First-principles data

At the r²SCAN+rVV10 level, a C atom (bonded to 2 H, O and C) of intact adsorbed EtOH on amorphous HfO2 with 6.7 OH per nm² (coverage 0.84 per nm²) (remark: one small patch, and a learned potential made the glass) shows a minimum C–H bond length of 1.09 Å, a maximum C–H bond length of 1.10 Å, a C–O bond length of 1.45 Å, a length of the C–C bond of 1.51 Å and a vertical position with respect to the top non-H surface atom prior to adsorption of -1.1 Å. At the rev-vdW-DF2//r²SCAN+rVV10 level, the reaction N-H* + BCl3 → N-BCl2* + HCl on amorphous Si3N4, surface groups: 4.3 NH2/nm² + 4.3 NH/nm² (1.16 nm² cell) (remark: not checked against measurements; its edge-sharing tetrahedra may be unusually reactive; one patch of a glass that a learned potential made; the adsorbed by-product has given its proton to another atom; the slab has a lower form) shows a ΔE_rxn (separated reactants → adsorbed products) of -1.33 eV and an energy cost of desorbing the volatile by-product of 0.81 eV. At the RPBE//rev-vdW-DF2 level, the loss of one Cl atom from adsorbed SiCl(CH3)2 to the Ni(111) surface, leaving Si(CH3)2* and Cl* (remark: not checked against measurements) shows a ΔE of reaction with adsorbates at infinite separation of -0.29 eV. According to ωB97M-V//ωB97X-D3(BJ), the gas-phase reaction e + GeFBr → GeBr + F⁺ + 2e (remark: not checked against measurements) has a thermochemical threshold at 0 K of 22.80 eV. According to ωB97X-D3(BJ), gaseous Al(SH)3⁺ (doublet, cation of: tris(sulfanyl)aluminium) has a stockholder (Hirshfeld) charge on Al of 0.58 e, a least positive Hirshfeld charge on one sulfanyl ligand of 0.04 e, a most positive Hirshfeld charge on one sulfanyl ligand of 0.20 e, an integrated spin density on the Al atom (Hirshfeld partitioning) of 0.02, a lowest Hirshfeld spin population on one sulfanyl ligand of 0.00 and a highest Hirshfeld spin population on one sulfanyl ligand of 0.50. According to HSE06 on r²SCAN geometries, an O atom (bonded to 2 In and 2 Zn; 3.12 Å from the defect) at interstitial H (charge -1; as a hydroxyl; nearest metals In at 2.5 Å, Zn at 2.6 Å, In at 2.8 Å, Zn at 2.8 Å and Zn at 2.8 Å) in low-density non-crystalline InGaZnO4 (mass density 4.75 g/cm³) (remark: such values missed their lab check; a learned potential made the glass; metals trap two of the electrons, and in HSE06 such forms are almost never as stable as charge +1; includes a lasting rearrangement of the glass) has a ¹⁷O quadrupolar coupling constant C_Q of 2.65 MHz. According to LAK on r²SCAN geometries, an In atom (neighbours O at 2.10, 2.10, 2.15 and 2.19 Å; H at 1.87 Å; nearest metal Zn at 2.92 Å; 1.87 Å from the defect) at interstitial H (charge -1; as H on metal; nearest metals In at 1.9 Å, In at 2.0 Å, In at 2.2 Å, In at 3.2 Å and Zn at 3.3 Å) in amorphous In-Zn oxide (In:Zn = 5:1) (remark: such values missed their lab check, which had only other elements; a learned potential made the glass; usually not the lowest form at this charge; the sign means little, as η is near 1) has a ¹¹⁵In NMR quadrupolar coupling parameter C_Q of 169 MHz and an EFG tensor asymmetry of 0.98. According to r²SCAN+rVV10, polar orthorhombic (Pca21) Hf0.5Zr0.5O2 with Yb on 6.25% of the cation sites and compensating vacancies on 1.56% of the O sites (stress-free, one quasi-random Hf15Zr15Yb2O63 cell) has a mean strain-clamped static permittivity, electronic plus ionic of 22.6, a static k value along the long a-axis at fixed strain of 19.7, a static dielectric tensor component ε22 at constant strain of 23.9 and a clamped static relative permittivity along the polar axis c of 24.3. According to HSE06 ΔSCF on r²SCAN+rVV10 geometries, a C atom (in a molecule with no bond to the surface; bonded to 3 H and C) of intact adsorbed BuPO3H2 on amorphous SiO2 with 4.1 Si-CH3 per nm² (coverage 0.69 per nm²) (remark: not checked against measurements; one small patch, and a learned potential made the glass) has a core-level C 1s binding-energy shift (relative to C bonded to 3 H and C in gaseous BuPO3H2) of -1.02 eV. At the PBE0-D3(BJ)//ωB97X-D3(BJ) level, the gas-phase dissociative ionization e⁻ + YOBr → YBr + O⁺ + 2 e⁻ (remark: not checked against measurements) shows a thermochemical threshold at 0 K of 20.59 eV. At the harmonic transition-state theory on rev-vdW-DF2 level, the elementary step Ti(CH3)(NH)Cl3* + H* → Ti(NH)Cl3* + CH4* on N/Ti-terminated TiN(100) (remark: this method missed its lab check on barriers) shows a log10 of the site-normalized forward rate constant in s⁻¹ at unit coverages, 200 °C of 2.0, a log10 of the site-normalized forward rate constant in s⁻¹ at unit coverages, 300 °C of 3.7, a log10 of the site-normalized forward rate constant in s⁻¹ at unit coverages, 400 °C of 5.0 and a 300 °C reverse rate constant per site at unit coverages, log10(k/s⁻¹) of -9.8. According to r²SCAN+rVV10, the band of the antisymmetric deformation of SiH3 bonded to C (mixed with the umbrella of SiH3 bonded to C; 2 modes per cell) at the reacting site after the step SiH4(g) → SiH3* + H* (at the two atoms of one dimer (bare Si and bare C)) on silicon (001) (clean, 2x1 reconstruction) (2.4 nm² cell) (remark: the structure has an imaginary mode, so may not be a minimum; the product may have lower forms) has an intensity-weighted harmonic frequency ΣI_iω_i/ΣI_i of 942 cm^-1 and a harmonic frequency ω of the deuterated analog (D for H) of 677 cm^-1. At the r²SCAN-D4//ωB97X-D3(BJ) level, the dimer-to-monomer reaction (LiBr)2 → LiBr + LiBr in the vapor phase (remark: not checked against measurements) shows a BDE at 0 K of 2.02 eV. At the RPBE on r²SCAN geometries level, a recoiling Mg atom in MgO (space group Fm-3m) (bonded to 6 O, 184-atom cell at 0 K, kicked along [0.39 -0.47 -1], 32° from pointing at a bonded neighbour, on a line that passes 1.1 Å from the O atom 1.8 Å ahead, one trajectory after a recoil of 61.6 eV) (remark: not checked against measurements) shows a total formation energy of the relaxed residual defects of 9.71 eV. According to r²SCAN molecular dynamics, a struck N lattice atom in aluminum nitride (AlN) (space group P63mc) (wurtzite structure, bonded to 4 Al, 192-atom cell at 0 K, kicked about 3° off [000-1], 3° from pointing at a bonded neighbour, on a line that passes 0.1 Å from the Al atom 1.9 Å ahead, one trajectory after a recoil of 117 eV) has a residual Al vacancy count of 1, a residual N vacancy count of 0.00, a final N_int + N_off-site + N_antisite of 2, a number of replacement atoms (excluding antisites) of 1 and a final PKA displacement of 0.5 Å. At the r²SCAN+rVV10 level, the reaction HfCl4 → HfCl3* + Cl* at a full inhibitor layer of acetic acid (bound by AcOH → C2H3O2* + H*; 3.2 per nm²) on clean (001) surface of C54-type TiSi2 (1.57 nm² cell) (remark: not checked against measurements; from a constrained structure, not a true saddle; the slab has a lower form) shows a TS energy relative to separated reactants of -1.14 eV, an activation barrier relative to the adsorbed state of 0.50 eV and a change in transition-state energy on inhibition, inhibited minus uninhibited, most favourable site on each surface of 2.25 eV.